First-principles data

* a-GaZnO (Ga:Zn = 5:1), Ga atom (neighbours O at 1.80, 1.81 and 1.82 Å; H at 1.66 Å; nearest metal Ga at 3.06 Å; 1.66 Å from the defect) at an O vacancy holding one H (charge +1; as H on metal; the missing O was bonded to 3 Ga and 1 Zn; nearest metals Ga at 1.7 Å, Ga at 2.1 Å, Ga at 2.3 Å, Zn at 2.8 Å and Ga at 3.5 Å): r²SCAN ΔSCF (remark: not checked against measurements; a learned potential made the glass; without the cell's charged background, about 0.2 eV higher per unit of positive charge) Ga 2p XPS binding energy shift vs. the mean over Ga atoms in the defect-free film 0.28 eV
* Ga2O3 in the amorphous state, Ga atom (neighbours O at 1.88, 1.94, 1.96 and 2.11 Å; H at 1.59 Å; nearest metal Ga at 2.88 Å; 1.59 Å from the defect) at an O vacancy holding one H (charge -1; as H on metal; the missing O was bonded to 3 Ga; nearest metals Ga at 1.5 Å, Ga at 1.7 Å, Ga at 2.0 Å, Ga at 3.1 Å and Ga at 3.3 Å): LAK ΔSCF on r²SCAN geometries (remark: not checked against measurements; a learned potential made the glass; metals trap two of the electrons; without the cell's charged background, about 0.2 eV higher per unit of positive charge) Ga 2p XPS binding energy shift vs. the mean over Ga atoms in the defect-free film -0.29 eV